formula; symmetry; system; theory; remark; result
MnMoTa2; #123; vanadium atom occupying a Ta lattice site, 1 in every 16 substituted; N12; -; DOS within ~0.4 eV of EF 0.664 states/eV per atom
LaPtBi; P63mc; neutral La vacancy, 54-atom cell; r²SCAN+SOC; -; DOS within ~0.4 eV of EF 0.267 states/eV per atom
Au4Pd4Ba3; #121; neutral H_i defect, 33 atoms/cell; GGA-PBEsol; -; DOS within ~0.4 eV of EF 0.220 states/eV per atom
NaCl-type indium monotelluride; -; S_Te defect, 1 in every 16 substituted; r²SCAN; -; DOS within ~0.4 eV of EF 0.428 states/eV per atom
Zr2Ga; P63/mmc; neutral Ga vacancy, 36-atom cell; r²SCAN; -; DOS within ~0.4 eV of EF 0.933 states/eV per atom
VTi2N3; #11; -; r²SCAN-L; -; DOS within ~0.4 eV of EF 0.524 states/eV per atom
Ru4Co5; I4/mmm; -; HSEsol; -; "DOS within ~0.4 eV of EF 0.583 states/eV per atom; electron spin polarization in an energy window around EF -13.01 %; largest single-site spin moment (m_max) 2.137 μB"
In5AlAs3Sb3; Amm2; Sn substituting for As (next to 6 In), 1 in 12; r²SCAN; doubtful: this method may have relaxed the cell to another structure than the given one; DOS within ~0.4 eV of EF 0.358 states/eV per atom